{"formula": "Ta substituting for Al at the (211) twin boundary of θ-CuAl2", "case": "1.36 solute atoms per nm²", "xc": "DFT-PBEsol", "remark": "not checked against measurements; may include another fault beside the boundary", "segregation energy from the same sort of site in bulk CuAl2 (negative if bound) (most stable site) [eV]": -0.63}